DFT results

Crystal & Space group & Case & Method & Remark & Result & expt. \\
\hline
trigonal lithium iodate (LiIO$_3$) & P3 & neutral fluorine interstitial, supercell size: 30 atoms, reference: pure elements & TPSS & doubtful: it includes the strain energy of another functional's geometry & E$_{form}$ 0.58 eV & - \\
KLiAgI3 & Pmm2 & neutral Li vacancy, 24-atom cell, from the pure elements & SevenNet-l3i5+D3(BJ) (machine-learned potential) & - & E$_{form}$ 2.24 eV & - \\
Pt2GeSi & P21/m & - & GGA-PBE & - & mean atomic volume 16.2 A^3/atom & - \\
monoclinic Sb$_8$S$_6$TeSe$_5$ & Pm & - & HSE06@PBE & - & calculated band-gap energy 1.19 eV & - \\
GaAlN2 & P3m1 & neutral Ga vacancy (site 1 of 2), 32-atom cell, from the pure elements & GGA-PBEsol & - & E$_{form}$ 7.53 eV & - \\
face-centered cubic platinum & - & substitutional palladium impurity, 1 out of 27 & GGA-PBE & - & substitutional energy -0.11 eV & - \\
(001)-oriented δ′-dititanium nitride surface & I4$_1$/amd & 8.8 Å thin film & GGA-PBEsol & - & electron work function 3.61 eV & - \\
AlSb & F-43m & (110) surface, 19.8 Å film & r²SCAN & - & calculated band-gap energy 0.92 eV & bulk AlSb (sphalerite, F-43m): band gap = 1.6 eV (298 K) \\
(110)-oriented rutile-type rhodium dioxide surface & - & 9.5 Å thin film & optB88-vdW & - & surface energy per unit area 1.55 J/m^2 & - \\
RuAl2N3 & Pmmn & - & GGA-PBEsol & - & E$_{form}$ -0.68 eV/atom & - \\
CdHgGa2Al2Te8 & C2 & - & LDA & doubtful: it includes the strain energy of another functional's geometry & E$_{form}$ -0.32 eV/atom & - \\
(11-20)-oriented wurtzite mercury selenide surface & - & 8.7 Å thin film & HSE & - & calculated band-gap energy 1.47 eV & bulk HgSe (F-43m): band gap = 0.0 eV (zero-gap material) \\
(001)-oriented monoclinic Co$_2$GeSi surface & P2$_1$ & 9.1 Å thin film & r²SCAN & - & electron work function 4.57 eV & - \\
rhombohedral HfTi$_4$N$_5$ & R-3m & oxygen incorporated on the nitrogen sublattice (site 2 of 3), 1 out of 20 & GGA-PBEsol & - & length of lattice vector a 3.024 Å; c 36.91 Å; average bond length at the dopant site (6 nearest neighbors) 2.231 Å; ΔV$_{atom}$/V$_{atom}$ 0.111 % & - \\
cubic TiGa$_3$ & Pm-3m & neutral gallium-on-titanium antisite defect, simulation box of 32 atoms & r²SCAN & - & electronic density of states near the Fermi level (within about 0.4 eV) 0.454 states/eV per atom & - \\
tin antimonide (SnSb) & - & film with its surfaces parallel to the (100) planes, thickness of about 15 Å, with substitution of the outermost Sn by Pb & GGA-PBEsol & - & mean nearest-neighbour (NN) spacing 3.022 Å; vertical distance between the top and bottom atoms 12.06 Å; substituent–host NN distance in the slab 3.082 Å & - \\
In6Al & C2/m & (100) surface, 11.7 Å film & GGA-PBE & - & electron work function 3.86 eV & - \\
monoclinic HfPtSSe$_3$ & Pm & - & PBE+D3(BJ) & - & E$_{form}$ -0.84 eV/atom & - \\
(11-20)-oriented rhombohedral CuZnSe$_2$ surface & R3m & 3.9 Å thin film & GGA-PBEsol & - & electron work function 5.76 eV & - \\
trigonal ZrPI & P3m1 & - & PET-OMat-S+D3(BJ) (machine-learned potential) & - & E$_{form}$ -0.94 eV/atom & - \\
Ta2NbGe6 & C222 & (001) surface, 20.2 Å film & GGA-PBEsol & - & electron work function 4.42 eV & - \\
LiNO2 & Imm2 & (010) surface, 12.9 Å film & GGA-PBEsol & - & electron affinity (EA) 5.14 eV & - \\
(110)-oriented cubic CuInAl surface & F-43m & 6.5 Å thin film & PET-OMAD-S (machine-learned potential) & - & surface energy per unit area 1.02 J/m^2 & - \\
(010)-oriented orthorhombic CoNiGe$_2$ surface & Pmc2$_1$ & 11.9 Å thin film & LDA & - & electronic density of states near the Fermi level (within about 0.2 eV) 0.357 states/eV per atom & - \\
trigonal Ge$_2$Sb$_2$Se$_5$ & P-3m1 & ultrathin sheet, 2-layer stack & LDA & - & electron affinity (EA) 4.98 eV & - \\
rhombohedral BiSbSeTe$_2$ & R3m & - & PBEsol+D3(BJ)+SOC & doubtful: it includes the strain energy of another functional's geometry & E$_{form}$ -0.20 eV/atom & - \\
Ga2S2Te & I41md & Sn substituting for Ga, 1 in 12 & r²SCAN & - & total spin magnetic moment of the cell 1.001 μ_B; maximum site-projected spin moment 0.248 μ_B & - \\
monoclinic SnGeSi$_4$N$_8$ & Pm & neutral nitrogen vacancy (site 1 of 8), simulation box of 28 atoms & GGA-PBE & - & total spin magnetic moment of the cell 0.995 μ_B; maximum site-projected spin moment 0.346 μ_B & - \\
orthorhombic tin dioxide (SnO$_2$) & Cmmm & neutral oxygen vacancy (site 1 of 2), -2.4% biaxial (110) strain, 24-atom supercell, O-rich conditions & GGA-PBE & - & E$_{form}$ 3.64 eV & - \\
rhombohedral BiAsSeTe$_2$ & R3m & ultrathin sheet, 2-layer stack & HSE06@PBE & - & calculated band-gap energy 0.63 eV & - \\
(100)-oriented tetragonal LiBGeO$_4$ surface & I-4 & 9.0 Å thin film & GGA-PBE & - & electron affinity (EA) 3.86 eV & - \\
Al3P2As & C222 & - & PBE+D3(BJ) & - & E$_{form}$ -0.56 eV/atom & - \\